* underdense amorphous InGaZnO4 of density 4.75 g/cm³, Ga atom (neighbours O at 1.79, 1.80 and 1.84 Å; nearest metal Zn at 2.85 Å; 1.9 Å from the defect) at an O vacancy (charge +1; the missing O was bonded to 2 In and 1 Ga; nearest metals In at 1.6 Å, Ga at 1.9 Å, Zn at 2.5 Å, In at 2.8 Å and Ga at 3.0 Å): DFT (r2SCAN) (remark: a learned potential made the glass; this form is never the stable one in HSE06) s contribution to the local spin moment in the PAW sphere 0.021 electrons, p component of the local spin magnetization in the PAW sphere 0.054 electrons, d-projected spin population within the atomic PAW sphere 0.016 electrons